BaRh₂Zn [R3m, rhombohedral]; r2SCAN; CIELAB lightness L* 76; CIE 1976 a* coordinate -1; CIE b* 4; chroma (C*_ab) 4